Ho2Sb3Te in P4mm, #99 was studied in r²SCAN+rVV10, from the Fermi surface, where its mean plasma frequency equals 4.20 eV. Ta2Ru3RhB4 in P1, #1 was studied in r²SCAN, from the Fermi surface, where its mean plasma frequency equals 1.64 eV. Within r²SCAN+rVV10, from the Fermi surface, NbW2Te3 in P21/m is found to have a mean plasma frequency of 1.74 eV. ZrRuSi in P-62m was studied in r²SCAN+rVV10, from the Fermi surface, where its mean plasma frequency equals 4.08 eV. Within r²SCAN, from the Fermi surface, Ta3Ru4Rh2B6 in P1 is found to have a mean plasma frequency of 1.58 eV. Within PBE, from the Fermi surface, YPt2Si in Pnma is found to have a mean plasma frequency of 2.80 eV.